Calculated properties

* BaInGeH (P3m1, no. 156): HSE06 atomic volume 23.9 A^3/atom
* MAX-phase Nb2GeC: r2SCAN atomic volume 14.4 A^3/atom
* CuGeP2 (I-42d), +1% biaxial strain in the (001) plane: HSE06 atomic volume 18.9 A^3/atom
* LaScZn4 (P6/mmm): r²SCAN+SOC atomic volume 20.1 A^3/atom
* RhAg5 (P4/mmm, no. 123): SevenNet-l3i5 (machine-learned potential) atomic volume 17.3 A^3/atom
* LiLuPdSn (F-43m, no. 216): LDA atomic volume 17.1 A^3/atom
* Tl3AsO4 (P6_3, no. 173): HSE06 atomic volume 23.8 A^3/atom
* Rb2AuF5 (P4/mmm, no. 123): r²SCAN+rVV10 atomic volume 19.7 A^3/atom
* SnPbScI7 (Cm, no. 8): PBEsol atomic volume 37.9 A^3/atom
* TiTa2Ru (F-43m, no. 216), under 9 GPa pressure: r2SCAN atomic volume 15.5 A^3/atom
* Mg2HgZn5S8 (P3m1): r²SCAN+rVV10 atomic volume 20.8 A^3/atom
* Ba3Mg2As4 (C2/m, no. 12), under 1.5 GPa pressure: PBEsol atomic volume 27.8 A^3/atom